{"compound": "TlAt (thallium(I) astatide)", "space_group": "Fm-3m", "system": "(001) slab, film 14.0 angstroms in thickness", "method": "HLE17", "E_vac − E_VBM [eV]": 6.3}
{"compound": "MgPb3S3Se(010) surface", "space_group": "Cm", "system": "film 10.2 angstroms in thickness", "method": "r²SCAN", "E_vac − E_VBM [eV]": 4.8}
{"compound": "CdZn2S3", "space_group": "Imm2", "system": "(100) surface, 5.8 Å film", "method": "r²SCAN", "E_vac − E_VBM [eV]": 6.2}
{"compound": "SrGaTaO5(110) surface", "space_group": "C2/c", "system": "film 10.4 angstroms in thickness", "method": "SCAN+rVV10", "E_vac − E_VBM [eV]": 6.1}
{"compound": "MnHgTe2(11-20) surface", "space_group": "R-3m", "system": "film 3.8 angstroms in thickness", "method": "HSEsol", "remark": "doubtful: this k-mesh is coarse for a metal", "E_vac − E_VBM [eV]": 5.6}
{"compound": "ThOPo", "space_group": "P4/nmm", "system": "two-dimensional crystal, 1L", "method": "rVV10", "E_vac − E_VBM [eV]": 5.2}
{"compound": "CdZn4Se4Te(100) surface", "space_group": "I-4m2", "system": "film 8.2 angstroms in thickness", "method": "mBEEF", "E_vac − E_VBM [eV]": 5.8}
{"compound": "InCrO3(001) surface", "space_group": "Pnma", "system": "film 5.2 angstroms in thickness", "method": "r²SCAN", "remark": "not the ground state", "E_vac − E_VBM [eV]": 5.2}
{"compound": "MgZn2F6", "space_group": "P-31m", "system": "(10-10) surface, 13.3 Å film", "method": "r²SCAN", "E_vac − E_VBM [eV]": 8.0}
{"compound": "HgVO3", "space_group": "P-1", "system": "two-dimensional crystal, 1L", "method": "r2SCAN+D3(BJ)", "E_vac − E_VBM [eV]": 8.0}
{"compound": "Ag2SnTe3(010) surface", "space_group": "Fdd2", "system": "film 20.3 angstroms in thickness", "method": "HISS", "E_vac − E_VBM [eV]": 5.6}
{"compound": "BaCuSbSe3(010) surface", "space_group": "P2_1/m", "system": "film 6.2 angstroms in thickness", "method": "r²SCAN", "E_vac − E_VBM [eV]": 4.2}
{"compound": "SrOsO3(001) surface", "space_group": "C2/m", "system": "film 4.1 angstroms in thickness", "method": "r²SCAN", "E_vac − E_VBM [eV]": 4.0}
{"compound": "Cr2Se2ClI", "space_group": "Pmm2", "system": "sheet, 1 layer", "method": "r2SCAN+rVV10", "remark": "doubtful", "E_vac − E_VBM [eV]": 6.4}
{"compound": "Pd3V2S8", "system": "phosphorus substitutional on sulfur (P(S)) (3-fold site) in a sheet, 3.12% P-doped", "method": "GGA-PBEsol", "remark": "doubtful", "E_vac − E_VBM [eV]": 5.8}
{"compound": "CsBeF3", "space_group": "P212121", "system": "(100) surface, 9.6 Å film", "method": "HSE", "E_vac − E_VBM [eV]": 8.4}
{"compound": "MgCdZnTe3(010) surface", "space_group": "Cm", "system": "film 6.7 angstroms in thickness", "method": "HISS+SOC", "E_vac − E_VBM [eV]": 6.0}
{"compound": "Al2O3 (aluminum(III) oxide)", "space_group": "P2_1/c", "system": "(010) slab, film 12.0 angstroms in thickness", "method": "GGA-PBEsol", "E_vac − E_VBM [eV]": 7.3}
{"compound": "In8Te2Se3S3", "space_group": "Cm", "system": "two-dimensional crystal, 1L", "method": "r2SCAN+D3(BJ)", "remark": "doubtful", "E_vac − E_VBM [eV]": 5.7}
{"compound": "Rb2NaMnO4", "space_group": "P21/m", "system": "(010) surface, 11.9 Å film", "method": "HSE", "E_vac − E_VBM [eV]": 5.2}
{"compound": "Rb2TiCl4Br2(100) surface", "space_group": "I4/mmm", "system": "film 14.3 angstroms in thickness", "method": "GGA-PBEsol", "E_vac − E_VBM [eV]": 6.7}
{"compound": "BaCa3Se4", "space_group": "P4/mmm", "system": "(110) surface, 12.2 Å film", "method": "EV93", "E_vac − E_VBM [eV]": 4.0}
{"compound": "NiO2 (nickel(IV) oxide)", "system": "fluorine substitutional on oxygen (FO) in a sheet, on 1 of 24 sublattice sites", "method": "HISS", "remark": "doubtful: the cell's symmetry or starting geometry may have kept it from a lower structure", "E_vac − E_VBM [eV]": 9.4}
{"compound": "VRuO3(010) surface", "space_group": "P-1", "system": "film 8.5 angstroms in thickness", "method": "HSE", "remark": "doubtful: the run may have ended in a false, metastable or unconverged electronic or spin state", "E_vac − E_VBM [eV]": 5.0}
{"compound": "MgZn2O3(10-10) surface", "space_group": "P-3m1", "system": "film 7.8 angstroms in thickness", "method": "r²SCAN", "E_vac − E_VBM [eV]": 6.3}
{"compound": "BaSiF6 (barium fluosilicate)", "space_group": "Fm-3m", "system": "(110) slab, film 9.0 angstroms in thickness", "method": "r2SCAN+D4", "E_vac − E_VBM [eV]": 7.6}
{"compound": "ZnGaNO", "space_group": "Pmc21", "system": "(010) surface, 11.2 Å film", "method": "HSE12s", "E_vac − E_VBM [eV]": 6.5}
{"compound": "GdSI", "system": "phosphorus substitutional on sulfur (PS) in a sheet, on 1 of 12 sublattice sites", "method": "r²SCAN", "E_vac − E_VBM [eV]": 6.6}
{"compound": "KAuSe(100) surface", "space_group": "Cmcm", "system": "film 9.7 angstroms in thickness", "method": "r²SCAN", "E_vac − E_VBM [eV]": 4.5}
{"compound": "La2SnO5", "space_group": "Pbam", "system": "(010) surface, 9.7 Å film", "method": "r²SCAN", "E_vac − E_VBM [eV]": 4.5}
{"compound": "orthorhombic TlO4Cl(001) surface", "system": "film 11.2 angstroms in thickness", "method": "HSEsol+SOC", "E_vac − E_VBM [eV]": 8.5}
{"compound": "BaLaNO(11-20) surface", "space_group": "R3m", "system": "film 11.3 angstroms in thickness", "method": "HISS", "E_vac − E_VBM [eV]": 2.7}